Calculated properties

Crystal; Symmetry; System; Method; Remark; Result
Ta4NbW; C2/m; +0.8% biaxial strain in the (010) plane; r²SCAN; -; "average DOS within approximately ±0.2 eV of the Fermi level 1.113 states/eV per atom; E_strained − E_unstrained 2.292 meV atom⁻¹; average in-plane normal stress (+ tensile, − compressive) 2.396 GPa"
CaPb2SnTe4; P2/m; -; DD-RSH-CAM; -; theoretical energy gap 0.72 eV
In4P3Sb; Amm2; -; r²SCAN+D3(BJ)-ATM; doubtful: the gap is so narrow that the bands may be crossed or inverted; theoretical smallest direct gap 0.036 eV
HfTiSe2Te2; Pm; -; rVV10; without LO-TO splitting; highest Γ-point phonon frequency 251 cm-1
TiGeSi2O8; Immm; -; r²SCAN+D3(BJ); -; "orientationally averaged effective hole mass (harmonic average) 1.466 m_0; highest Gamma-point phonon wavenumber of the calculated cell 917.5 cm-1; formation energy referenced to the Cmmm phases of GeSiO4 and TiSiO4 26.58 meV atom⁻¹"
Si2SnGe; Cc; +2% uniaxial strain along [001], other dimensions held; HSE06; -; "nearest-neighbor distance averaged over all atoms 2.446 Å; shortest center-to-vertex distance in the Ge coordination polyhedron 2.422 Å; first-shell Ge bond distance (max.) 2.662 Å"
MgLaScIn; F-43m; -; SG4; -; volume 25.7 Å³/atom
TiCoPtGa; I-4m2; at 4 GPa; PET-OMat-S (machine-learned potential); -; volume 13.6 Å³/atom
BaCu2Si2N; I4/mmm; -; HSE06; -; "C33 228.2 GPa; C44 50.50 GPa; ν (Hill average) 0.265; isotropic aggregate VP 5.391 km s⁻¹; shear sound speed (polycrystalline) 3.048 km s⁻¹; Debye characteristic temperature from elastic data 394.5 K"
CdZn3S3Se; R3m; on the lattice of MgZn3S3Se; r²SCAN+D3(BJ)-ATM; -; theoretical energy gap 1.87 eV
BaPt2Cu3; P6/mmm; -; PET-OMat-S (machine-learned potential); -; "C44 51.30 GPa; ν (Hill average) 0.321; isotropic aggregate VP 3.747 km s⁻¹; shear sound speed (polycrystalline) 1.922 km s⁻¹; Debye characteristic temperature from elastic data 242.8 K"
TiSiO4; Cmmm; -; r²SCAN; doubtful: two programs disagree under PBEsol; "lattice thermal conductivity (κxx + κyy + κzz)/3 at room temperature 28.51 W/(m·K); Tr(κL)/3 at room temperature with zero isotopic mass variance 28.78 W/(m·K)"
Li2H6S3O; Cm; -; rVV10; -; conduction-band effective mass 0.54 m_0
Ba2LiMgAu4Zn4; C2/m; -; PET-OMat-S (machine-learned potential); -; lowest Γ-point phonon frequency excluding acoustic modes (imaginary reported as negative) 37.80 cm-1
Heusler MnFe2Si; -; +1.5% uniaxial strain along [001], other dimensions held; HSE06; doubtful; "E_strained − E_unstrained -14.36 meV atom⁻¹; tension-positive uniaxial stress -6.377 GPa"
NiPd5Ag2; P2/m; -; HSE06; -; volume 15.3 Å³/atom
Mg2AuCu; Fm-3m; -; LDA; -; ΔHf -0.37 eV atom⁻¹
Y4Co4InGa; C2/m; -; MACE-MPA-0 (machine-learned potential); -; bulk modulus 82 GPa
Pb2SnS2Te; P3m1; -; PET-MAD-S 1.6 (machine-learned potential); -; "C44 38.06 GPa; ν (Hill average) 0.291; isotropic aggregate VP 3.402 km s⁻¹; shear sound speed (polycrystalline) 1.847 km s⁻¹; Debye characteristic temperature from elastic data 200.4 K"
TaCu3; P-6m2; -; EAM (force field); -; "C11 128.5 GPa; C12 142.0 GPa; C13 63.70 GPa; C33 219.7 GPa; C44 24.27 GPa"
WSi3C4; Amm2; -; PBEsol; -; average DOS within approximately ±0.2 eV of the Fermi level 0.426 states/eV per atom
cubic NiP2; Pa-3; -; r²SCAN; -; "G_Hill 117.0 GPa; VRH Young's modulus 280.8 GPa; C11 382.6 GPa; C12 42.45 GPa; C44 90.72 GPa; ν (Hill average) 0.200"
Rb2NaCe3S6; C2/m; -; HSE06; -; net spin moment 0.25 μ_B/atom
V5Al; P4/mmm; -; PBEsol; -; "average DOS within approximately ±0.2 eV of the Fermi level 0.985 states/eV per atom; G_Hill 43.10 GPa; VRH Young's modulus 119.5 GPa; C11 275.4 GPa; C12 132.1 GPa; C13 128.0 GPa"
Ag2AlBSe4; I-4; -; mBEEF; -; ΔHf -0.40 eV atom⁻¹
Ni2InAuSn2; P-4m2; on the lattice of Cu2InAuSn2; r²SCAN; -; average DOS within approximately ±0.2 eV of the Fermi level 0.504 states/eV per atom
CsRbH4N2; Pm; -3% biaxial strain in the (001) plane; PBEsol; -; volume 15.4 Å³/atom
HfZrS4; P2/m; -; r²SCAN+D3(BJ); -; "highest Gamma-point phonon wavenumber of the calculated cell 345.4 cm-1; formation energy referenced to the R-3m phases of HfS2 and ZrS2 0.716 meV atom⁻¹"
Pt2Se2ClF3; P1; -; vdW-DF3-opt1; doubtful; conduction-band effective mass 0.83 m_0
VPtGa; F-43m; -; TPSSh; -; theoretical smallest direct gap 0.942 eV
Cs4Cd2SnSi; Amm2; -; PBEsol; -; bulk modulus 13 GPa
MgLu2SiO6; R-3; -; WC; -; theoretical smallest direct gap 5.018 eV